Task: estimate the r²SCAN+rVV10 result for rock salt AlN with Li on 16.7% of the cation sites and V on 16.7% of the cation sites (stress-free, one quasi-random Al32Li8V8N48 cell).
Answer: mean Bader net atomic charge on aluminum 2.54 e, mean Bader net atomic charge on vanadium 2.02 e, mean Bader net atomic charge on lithium 0.88 e and mean Bader net atomic charge on nitrogen -2.17 e